First-principles data

| formula | symmetry | case | measured | method | remark | theoretical band gap [eV] |
|---|---|---|---|---|---|---|
| Sn3SiGe4 | Pmm2 | - | - | DFT (PBEsol) | - | 0.00 |
| rhombohedral F6FrOs | R-3m | - | - | hybrid DFT (HSE06) | - | 3.72 |
| BeHg4Se5 | I-4 | - | - | hybrid DFT (HSE06) | - | 0.59 |
| monoclinic AsAu2Ga2P2Sb | P2 | - | - | hybrid DFT (HSE06) | - | 0.00 |
| V4Mo | R-3m | - | - | GW (G0W0@PBEsol) | - | 0.00 |
| cubic CdCl6Cs2Ge | Fm-3m | - | - | HSE12 | - | 3.04 |
| L21 GeRu2Ti | - | +1.8% [110]/[001] shear strain | - | hybrid DFT (HSE06) | doubtful | 0.56 |
| trigonal S3TeZn4 | P3m1 | - | - | B3PW91 | - | 1.56 |
| tetragonal Nb3W4 | I4/mmm | - | - | hybrid DFT (HSE06) | - | 0.00 |
| monoclinic OS3Si2 | C2 | +2% (010) biaxial strain | - | DFT (r2SCAN) | - | 3.75 |
| Cd2SnGeN4 | I-4 | - | - | hybrid DFT (HSE06) | - | 1.28 |
| Mg7S5SeTe | R3m | - | - | DFT (PBEsol) | doubtful: the gap is so narrow that the bands may be crossed or inverted | 0.09 |
| AgBiF4 | I41/amd | +1.6% biaxial strain in the (001) plane | - | CAM-B3LYP | - | 8.12 |
| Rb2Li2PbO4 | C2/m | - | - | hybrid DFT (HSE06) | - | 3.02 |
| monoclinic Ba3MoO6 | C2/m | -1% (010) biaxial strain | - | SCAN+rVV10 | - | 2.36 |
| orthorhombic CdSe3Zn2 | Imm2 | at a pressure of 2 GPa | - | HISS | - | 2.50 |
| MgCd3SSe3 | R3m | -1% biaxial strain in the (0001) plane | - | DD-RSH-CAM | - | 2.33 |
| tetragonal Cd3S4Zn | I-42m | - | - | hybrid DFT (HSE06) | - | 2.35 |
| rhombohedral Cd4HgSeTe4 | R3m | +0.75% (0001) biaxial strain | - | PBEsol+D3(BJ) | - | 0.00 |
| hexagonal PbTe | P63/mmc | uniaxial strain ε = -0.8% along [11-20] | unstrained PbTe (phase not stated): band gap = 0.29 eV (298 K, direct, at L, optical absorption) | hybrid DFT (HSE06) | - | 0.45 |
| orthorhombic Mg5Y | Cmmm | +1.2% [001]/[100] shear strain | - | HSE12s | - | 0.00 |
| Mo2N | Pmmn | - | Mo2N (phase not stated): band gap = 0 eV (a metal, no gap) | PBEsol+DMFT | - | 0.00 |
| tetragonal CdMgO4Zn2 | P-42m | - | - | GW (G0W0@HSE06) | - | 2.89 |
| rhombohedral O3SnSr | R-3c | - | O3SnSr (orthorhombic perovskite, Pnma): band gap = 4.27 eV (indirect) | DD-RSH-CAM | - | 4.69 |
| tetragonal Cd3Hg2Se5 | I-4m2 | - | - | BLYP | - | 0.00 |
| F | I4/m | - | - | HSE06+D3(BJ) | - | 6.91 |
| triclinic Al7Cu | P-1 | in the unit cell of AgAl7 | - | HISS | - | 0.00 |
| tetragonal LaOSe2Te | P4/nmm | - | - | hybrid DFT (HSE06) | - | 0.00 |
| YAsSe4 | P-1 | at 0.5 GPa | - | HSE06+D3(BJ) | - | 1.17 |
| Ca2InGaN2 | P4mm | at 6 GPa | - | AM05 | - | 0.00 |
| orthorhombic S2SeY2 | Immm | - | - | DFT (PBEsol) | - | 1.72 |
| rhombohedral Pb2S3SeSn2 | R-3m | - | - | DFT-LDA | doubtful: the k-points may have missed a band edge, or a crossing of bands | 0.32 |